First-principles data

| Formula | Case | Functional | Remark | Result |
|---|---|---|---|---|
| hexafluorobutadiene adsorbed on hydroxylated monoclinic HfO2(001), with 7.6 bridging OH per nm² | coverage 0.95 per nm², intact | HSE06-D3//r²SCAN+rVV10 | not checked against measurements; at best metastable, as a reacted form is lower in r2SCAN+rVV10 | adsorption energy, negative when adsorption is favourable -0.67 eV |
| Ir(acac)3 adsorbed on Ir(211) precovered with 5.5 NH per nm² | 1.82 nm² cell, acac: acetylacetonate | r²SCAN+rVV10//rev-vdW-DF2 | the same calculation in rev-vdW-DF2 missed its lab check on clean surfaces; the layer rearranges into a higher form than its reference, and a lower one may exist; the search may have missed a lower arrangement of the layer | surface binding energy of the adsorbate, E_b (negative if bound) -2.04 eV; change in adsorption energy relative to the clean surface (positive = weaker binding) 1.95 eV |
| CO adsorbed on Al/Ru-terminated RuAl(110) | - | r²SCAN+rVV10//rev-vdW-DF2 | the same calculation in rev-vdW-DF2 missed its lab check; the slab's lower magnetic state isn't used | surface binding energy of the adsorbate, E_b (negative if bound) -2.42 eV; ΔE_form with CH₄, H₂O and H₂ gases as the energy reference 0.65 eV |
| SiH4 adsorbed on Si-terminated tetragonal MoSi2(112) precovered with 8.1 Cl per nm² | 1.24 nm² cell | r²SCAN+rVV10//rev-vdW-DF2 | the same calculation in rev-vdW-DF2 missed its lab check on clean surfaces; the surface itself rearranges; the layer has a lower arrangement that the search missed; may include a further rebuilding of the surface | surface binding energy of the adsorbate, E_b (negative if bound) -0.25 eV; change in adsorption energy relative to the clean surface (positive = weaker binding) -0.03 eV |
| HNMe2 adsorbed on AlN(0001), with three F for every four top Al atoms | coverage 1.00 per nm², intact | rev-vdW-DF2//r²SCAN+rVV10 | not checked against measurements; the slab has an unscreened polarization field; a bond of the surface opens | adsorption energy, negative when adsorption is favourable -2.28 eV |
| CH₃F adsorbed on the (100) facet of NiAl with Al as the terminating layer | - | rev-vdW-DF2 | this method missed its lab check | surface binding energy of the adsorbate, E_b (negative if bound) -0.40 eV; ΔE_form with CH₄, HF and H₂ gases as the energy reference 0.71 eV |
| iodine atom adsorbed on Ni/Si-terminated NiSi (111) with a prior I coverage of 6.0 per nm² | 1.16 nm² cell | optB88-vdW//rev-vdW-DF2 | the same calculation in rev-vdW-DF2 missed its lab check on clean surfaces; the surface itself rearranges; the layer rearranges into a higher form than its reference, and a lower one may exist | surface binding energy of the adsorbate, E_b (negative if bound) -1.47 eV; change in adsorption energy relative to the clean surface (positive = weaker binding) 1.33 eV |
| EtOH adsorbed on α-cristobalite SiO2(101) with 4.9 Cl per nm² | coverage 0.61 per nm², intact | ωB97M-V//r²SCAN+rVV10 | not checked against measurements | adsorption energy, negative when adsorption is favourable -0.51 eV |
| W(CO)₆ on 4H-polytype SiC(0001) whose top Si atoms each carry one H | coverage 1.02 per nm², intact | ωB97M-V//r²SCAN+rVV10 | not checked against measurements | adsorption energy, negative when adsorption is favourable -0.37 eV |
| SiH2(NHtBu)2 adsorbed on bare GaAs(110) | coverage 0.55 per nm², intact | r²SCAN+rVV10 | this method missed its lab check | adsorption energy, negative when adsorption is favourable -1.19 eV |
| AlCl3 adsorbed on Al-terminated γ-TiAl(110) precovered with 3.7 CH3CH(CH3)O per nm² | 1.37 nm² cell | optB88-vdW//rev-vdW-DF2 | the same calculation in rev-vdW-DF2 missed its lab check on clean surfaces; the layer rearranges into a higher form than its reference, and a lower one may exist; an adsorbed state may be short-lived; the search may have missed a lower arrangement of the layer | surface binding energy of the adsorbate, E_b (negative if bound) -1.75 eV; change in adsorption energy relative to the clean surface (positive = weaker binding) 0.25 eV |
| TaI₅* on Al-terminated Al₃Ta(110) precovered by C₂H₅* at 5.0 nm⁻² | 1.4 nm² cell | r²SCAN+rVV10//rev-vdW-DF2 | the same calculation in rev-vdW-DF2 missed its lab check on clean surfaces | surface binding energy of the adsorbate, E_b (negative if bound) -0.72 eV |
| SiH2(NHtBu)2 adsorbed on bare β-Ga2O3(010) | coverage 0.49 per nm², intact | HSE06-D3//r²SCAN+rVV10 | not checked against measurements; the surface is metastable, as it has a lower form; at best metastable, as a reacted form is lower in r2SCAN+rVV10; a bond of the surface opens | adsorption energy, negative when adsorption is favourable -3.58 eV |
| Si₂H₆ on F/Rh(111) at an F precoverage of 9.9 atoms/nm² | 1.01 nm² cell | r²SCAN+rVV10//rev-vdW-DF2 | the same calculation in rev-vdW-DF2 missed its lab check on clean surfaces; it may split as it lands; the slab's lower magnetic state isn't used | surface binding energy of the adsorbate, E_b (negative if bound) -2.58 eV |
| O3 adsorbed on hydroxylated MgO(111), with 13.1 bridging OH per nm² | coverage 1.09 per nm², intact | rev-vdW-DF2//r²SCAN+rVV10 | not checked against measurements; the gap nearly closes, so it's sensitive to the cell and method | adsorption energy, negative when adsorption is favourable -0.78 eV |
| W(NtBu)2(NMe2)2 adsorbed on chlorinated rutile TiO2(110), with 2.6 terminal Cl and 2.6 bridging Cl per nm² | coverage 0.44 per nm², intact | rev-vdW-DF2//r²SCAN+rVV10 | not checked against measurements; its spin isn't that in which it was relaxed; the gap nearly closes, so it's sensitive to the cell and method; depends on the slab's thickness | adsorption energy, negative when adsorption is favourable -1.17 eV |